AgZnInTe3 [Cm] / HSE06 with spin-orbit coupling where it matters, at 300 K / electron density-of-states effective mass (HSE06) 0.09 m_e
wurtz-stannite Ag2CdSiS4 / HSE06 with spin-orbit coupling where it matters, at 300 K / electron density-of-states effective mass (HSE06) 0.23 m_e
AgCd3Cl8 [C2/m] / HSE06 with spin-orbit coupling where it matters, at 300 K (remark: without spin-orbit coupling) / electron density-of-states effective mass (HSE06) 1.78 m_e
BaSrZrSnO6 [F-43m], carriers: electrons / HSE06 with spin-orbit coupling where it matters, at 300 K / electron density-of-states effective mass (HSE06) 0.42 m_e
chalcopyrite ZnGeP2 [I-42d] / HSE06 with spin-orbit coupling where it matters, at 300 K / electron density-of-states effective mass (HSE06) 1.00 m_e
Si2Se [Cmcm] / HSE06 with spin-orbit coupling where it matters, at 300 K / electron density-of-states effective mass (HSE06) 0.88 m_e
HgGa4As4S [I-4], carriers: electrons / HSE06 with spin-orbit coupling where it matters, at 300 K / electron density-of-states effective mass (HSE06) 0.06 m_e
Sc2In4O9 [P-3c1], carriers: electrons / HSE06 with spin-orbit coupling where it matters, at 300 K / electron density-of-states effective mass (HSE06) 0.33 m_e
YInSe2 [R-3m] / HSE06 with spin-orbit coupling where it matters, at 300 K / electron density-of-states effective mass (HSE06) 3.00 m_e
Ga2Te3 [Cc] / HSE06 with spin-orbit coupling where it matters, at 300 K / electron density-of-states effective mass (HSE06) 0.63 m_e
stannite CuZn2GaS4 / HSE06 with spin-orbit coupling where it matters, at 300 K / electron density-of-states effective mass (HSE06) 0.20 m_e
Ga4Se3S [P63mc], carriers: electrons / HSE06 with spin-orbit coupling where it matters, at 300 K / electron density-of-states effective mass (HSE06) 1.22 m_e
chalcopyrite BeSnAs2 / HSE06 with spin-orbit coupling where it matters, at 300 K / electron density-of-states effective mass (HSE06) 0.69 m_e
stannite CuZn2GaSe4 / HSE06 with spin-orbit coupling where it matters, at 300 K / electron density-of-states effective mass (HSE06) 0.13 m_e
Cu2SiTe3 [Cc] / HSE06 with spin-orbit coupling where it matters, at 300 K / electron density-of-states effective mass (HSE06) 0.42 m_e
cubic spinel ZnIn2O4 / HSE06 with spin-orbit coupling where it matters, at 300 K / electron density-of-states effective mass (HSE06) 0.24 m_e